Simulation summary

- monoclinic iron vanadium oxide FeVO₄ (space group C2/m): r2SCAN meta-GGA (remark: not the ground state) mean distance from the Fe site to its 6 nearest neighbours 2.005 Å
- monoclinic iron iodide FeI₃ (space group C2/m): r²SCAN+rVV10 mean distance from the Fe site to its 6 nearest neighbours 2.766 Å
- monoclinic lithium iron iodide LiFeI₄ (space group P2/m): r²SCAN+rVV10 mean distance from the Fe site to its 6 nearest neighbours 2.795 Å
- monoclinic FeH₂O₂ (space group C2/m): rev-vdW-DF2 (remark: not the ground state) mean distance from the Fe site to its 6 nearest neighbours 2.134 Å
- monoclinic iron selenide FeSe₄ (space group C2/m): r2SCAN meta-GGA mean distance from the Fe site to its 6 nearest neighbours 2.383 Å